Simulation summary

Calculations on CuZrY [Cmcm, no. 63] with r2SCAN yield an abs. cross section per particle volume (small sphere in water, 400–700 nm) of 17 μm²/μm³ and an abs. cross section per particle volume (small sphere in water, 700–1350 nm) of 5.1 μm²/μm³.

Calculations on MgTeO4 [P21/c, no. 14] with r2SCAN yield a hole effective mass at 7° from the c axis of 1.6 m0, a m_h* along b of 1.7 m0 and an effective hole mass along a direction tilted 7° from the normal to the b–c plane of 3.0 m0.

With HSE06, we obtain for CrTlNa2Br6 [R3, no. 146] a calculated E_g (direct) of 2.55 eV and a calculated band gap in the presence of spin-orbit coupling of 2.37 eV.

Calculations on Er2Te4SO14 [P-1, no. 2] with r2SCAN yield a ΔE(VB1–VB2) of 0.01 eV.

Calculations on CuIr2Nb [I4/mmm, no. 139] with r2SCAN yield a niobium electric field gradient (V_zz) of -3.99 ×10²¹ V/m², an electric field gradient asymmetry η at the niobium nucleus of 0.00, an absolute value of eQV_zz/h at the niobium nucleus of 30.9 MHz, a highest zero-field quadrupole resonance frequency of the Nb nuclei of 5.15 MHz, a copper electric field gradient (V_zz) of -2.15 ×10²¹ V/m² and an electric field gradient asymmetry η at the copper nucleus of 0.00.

With r2SCAN+rVV10, we obtain for NpPb2KBr8 [P2/m, no. 10] a nearest-neighbour bond length d(Np–Br) of 2.89 Å, a nearest-neighbour bond length d(Pb–Br) of 2.94 Å and a nearest-neighbour bond length d(K–Br) of 3.18 Å.

With r2SCAN+rVV10, we obtain for ordered Mg0.25Zn0.75Te [I-42m, no. 121] a nearest-neighbour bond length d(Zn–Te) of 2.64 Å and a nearest-neighbour bond length d(Mg–Te) of 2.76 Å.

Calculations on SnCaTe2 [P4/mmm, no. 123] with r2SCAN+rVV10 yield a ΔE(VB1–VB2) of 1.69 eV.